{"compound": "first intermediate in the aqueous cleavage of the Si-C bond of SiH-CH2 at a corner of the cage Si4(CH2)6, whose other corners bear H (a cluster model of SiC) by acid hydrolysis with H3O⁺", "system": "3 further explicit waters, etchant at 1 mol/L, dissociative path; at this point: with the bond whole", "method": "ωB97M-V/SMD//B3LYP-D4", "Wiberg index of the scissile Si–C bond to the leaving group": 0.58, "intrinsic atomic orbital (IAO) charge on the Si center [e]": 1.26, "IAO partial charge of the leaving carbon atom [e]": -1.03}
{"compound": "Si(CH3)(OH)2-CH3(aq)", "system": "prior to attack on the bond marked by the dash", "method": "ωB97M-V/SMD//B3LYP-D4", "Wiberg index of the scissile Si–C bond to the leaving group": 0.80, "intrinsic atomic orbital (IAO) charge on the Si center [e]": 1.74, "IAO partial charge of the leaving carbon atom [e]": -0.94, "highest occupied orbital eigenvalue εH [eV]": -10.526, "energy of the lowest unoccupied molecular orbital (which may be diffuse) [eV]": 0.818}
{"compound": "third transition state in the aqueous cleavage of the Si-C bond of SiF3-C6H5 (a cluster model of a low-k film, as made or after a plasma) by F⁻", "system": "3 further explicit waters, etchant at 1 mol/L, associative path; at this point: Si-C breaks and H transfer", "method": "ωB97M-V/SMD//B3LYP-D4", "Wiberg index of the scissile Si–C bond to the leaving group": 0.35, "intrinsic atomic orbital (IAO) charge on the Si center [e]": 1.96, "IAO partial charge of the leaving carbon atom [e]": -0.43}
{"compound": "the first transition state in the aqueous cleavage of the Si-C bond of Si(OH)-CH2 at a corner of the cage Si4(CH2)6, whose other corners bear H (a cluster model of SiC) by water", "system": "3 further explicit waters, in pure water, dissociative path; at this point: Si-C breaks and 3 H transfers", "method": "ωB97M-V/SMD//B3LYP-D4", "Wiberg index of the scissile Si–C bond to the leaving group": 0.46, "intrinsic atomic orbital (IAO) charge on the Si center [e]": 1.58, "IAO partial charge of the leaving carbon atom [e]": -1.10}
{"compound": "the second transition state in the aqueous cleavage of the Si-C bond of SiF3-C(SiH3)3 (a cluster model of SiC or SiCO) by HF", "system": "3 further explicit waters, etchant at 1 mol/L, associative path; at this point: Si-C breaks and H transfer", "method": "ωB97M-V/SMD//B3LYP-D4", "Wiberg index of the scissile Si–C bond to the leaving group": 0.12, "intrinsic atomic orbital (IAO) charge on the Si center [e]": 2.15, "IAO partial charge of the leaving carbon atom [e]": -1.53}
{"compound": "third intermediate in the aqueous cleavage of the Si-C bond of SiF3-CH2SiH3 (a cluster model of SiC or SiCO) by NH2O⁻", "system": "3 further explicit waters, etchant at 1 mol/L, associative path; at this point: adduct", "method": "ωB97M-V/SMD//B3LYP-D4", "Wiberg index of the scissile Si–C bond to the leaving group": 0.69, "intrinsic atomic orbital (IAO) charge on the Si center [e]": 1.85, "IAO partial charge of the leaving carbon atom [e]": -1.11}
{"compound": "the first transition state in the aqueous cleavage of the Si-C bond of Si(OH)3-CH3 (a cluster model of a low-k organosilicate) by OH⁻", "system": "no further explicit waters, etchant at 1 mol/L, associative path; at this point: Si-O forms", "method": "ωB97M-V/SMD//B3LYP-D4", "Wiberg index of the scissile Si–C bond to the leaving group": 0.77, "intrinsic atomic orbital (IAO) charge on the Si center [e]": 1.81, "IAO partial charge of the leaving carbon atom [e]": -0.94, "Wiberg bond index of the forming Si–O bond": 0.21}
{"compound": "first transition state in the aqueous oxidation of the Si-C bond of Si(OH)2F-CH3 (a cluster model of a low-k organosilicate) by H2O2", "system": "3 further explicit waters, etchant at 1 mol/L, multistep oxidation; at this point: Si-O forms and H transfer", "method": "ωB97M-V/SMD//B3LYP-D4", "Wiberg index of the scissile Si–C bond to the leaving group": 0.78, "intrinsic atomic orbital (IAO) charge on the Si center [e]": 1.83, "IAO partial charge of the leaving carbon atom [e]": -0.93, "Wiberg bond index of the forming Si–O bond": 0.36}